{"compound": "RuMnOCl4", "space_group": "C2/m", "method": "r²SCAN+U", "maximum local magnetic moment [Bohr magnetons]": 4.39, "saturation magnetization [T]": 0.00, "magnetic energy difference ΔE = E_other − EFM (lowest-energy other order) [meV per magnetic atom]": -31}
{"compound": "CdBiO2I", "space_group": "C2/m", "method": "r²SCAN+rVV10", "net magnetic moment μ [μB/atom]": 0.00}
{"compound": "GaAgCs2F6", "space_group": "R-3m", "method": "HSE06", "calculated Eg (direct) [eV]": 4.94}
{"compound": "KV3O5", "space_group": "P-1", "method": "r²SCAN+U", "D_calc [g/cm3]": 4.27}